Simulation summary

CuMgSrSb2 (space group #156), silicon incorporated on the antimony sublattice (Si(Sb)) (next to 1 Cu and 3 Mg), 1 in 12 | PBE | DOS within ~0.4 eV of EF: 0.463 states/eV per atom
SnGaCu6 (space group #187), neutral gallium antisite on the copper site (Ga(Cu)) (site 1 of 2), 24-atom cell | PBEsol | DOS within ~0.4 eV of EF: 0.270 states/eV per atom
PbSi3Ge4 (space group P-4m2) | PBE | DOS within ~0.4 eV of EF: 0.107 states/eV per atom
MoW (space group #65), niobium incorporated on the molybdenum sublattice (Nb(Mo)), 6.25% Nb | PBEsol | DOS within ~0.4 eV of EF: 0.534 states/eV per atom
V2CN (space group P4/mmm) | PBE | DOS within ~0.4 eV of EF: 0.691 states/eV per atom
SnCuAu2 (space group #99) | LDA | DOS within ~0.4 eV of EF: 0.267 states/eV per atom
Sn2GeSi5 (space group #160), gallium incorporated on the silicon sublattice (Ga(Si)) (next to 4 Sn), 20% Ga | PBEsol | DOS within ~0.4 eV of EF: 0.171 states/eV per atom
HfWMo2SeTe7 (space group Pm) | rev-vdW-DF2 | DOS within ~0.4 eV of EF: 0.356 states/eV per atom | ΔE_mix vs. Pm W2Mo2SeTe7 and Pm Hf2Mo2SeTe7: 7.837 meV per atom
CsCl-type ruthenium monosilicide (space group #221), neutral interstitial carbon atom (C(i)), 32-atom cell | r2SCAN+rVV10 (remark: doubtful) | DOS within ~0.4 eV of EF: 0.258 states/eV per atom
Cu3Ti-type SnCu3 | LDA | DOS within ~0.4 eV of EF: 0.251 states/eV per atom
NaCu4S4 (space group P-3m1) | PBE | DOS within ~0.4 eV of EF: 0.259 states/eV per atom
Ge5Si2C (space group #156), neutral carbon antisite on the silicon site (C(Si)) (site 1 of 2), 32-atom cell | rev-vdW-DF2 | DOS within ~0.4 eV of EF: 0.128 states/eV per atom
W12NbTa (space group #65) | r2SCAN (remark: doubtful: the average over energy may be far from the value at the Fermi level itself, and can even change the other way) | DOS within ~0.4 eV of EF: 0.411 states/eV per atom
AlGaAu (space group #119), silicon incorporated on the gallium sublattice (Si(Ga)), under +4.5% of biaxial strain in the (001) plane, 1 in 8 | LDA | DOS within ~0.4 eV of EF: 0.293 states/eV per atom
B1 scandium arsenide | PBEsol | DOS within ~0.4 eV of EF: 0.149 states/eV per atom
Nb2CAs MAX phase (space group P63/mmc) | PBE | DOS within ~0.4 eV of EF: 0.345 states/eV per atom
tetragonal AlPt3 (space group #127) | PBEsol | DOS within ~0.4 eV of EF: 0.528 states/eV per atom
ZrHf2Se3Te3 (space group #156) | PBE+D3(BJ) | DOS within ~0.4 eV of EF: 0.266 states/eV per atom | G_Hill: 23.91 GPa | E_Hill: 57.64 GPa | elastic constant C11: 88.06 GPa | elastic constant C12: 17.52 GPa | elastic constant C13: 12.19 GPa
Hf2CN (space group #12) | PBE | DOS within ~0.4 eV of EF: 0.255 states/eV per atom
SnSi4CGe4 (space group #8), neutral vacant germanium site (Va(Ge)) (site 4 of 4), 30-atom cell | BLYP | DOS within ~0.4 eV of EF: 0.258 states/eV per atom
omega-titanium, substitutional hafnium impurity (Hf(Ti)) (11-fold site), 2.78% Hf | PBEsol | DOS within ~0.4 eV of EF: 1.131 states/eV per atom
Al2Ru4NbTi (space group #166), neutral vacant ruthenium site (Va(Ru)) (next to 4 Al, 3 Nb and 1 Ti), 32-atom cell | PBE (remark: doubtful) | DOS within ~0.4 eV of EF: 0.520 states/eV per atom
CoNi2S4 (space group I41/amd), neutral Ni vacancy, 28-atom cell | PBE | DOS within ~0.4 eV of EF: 0.606 states/eV per atom
Al4CuMo (space group #139) | LDA | DOS within ~0.4 eV of EF: 0.170 states/eV per atom